1. gaseous [Sc(SH)3]2: PBE0-D3(BJ) r_min(Sc–S), centre to ligand 2.385 Å, r_max(Sc–S), central atom to ligand 2.630 Å, q_IAO of the central Sc 1.11 e, atoms-in-molecules (AIM) charge of the central Sc atom 1.88 e, distance between the two central atoms 2.874 Å